CaLaSbTe (space group R3m, #160), Mössbauer hyperfine parameters of 121Sb; r2SCAN+rVV10; isomer shift against InSb (Sb) 1.25 mm/s; quadrupole coupling (Sb) -1.13 mm/s; field gradient Vzz (Sb) 2.57 ×10²¹ V/m²; field gradient's asymmetry (Sb) 0.00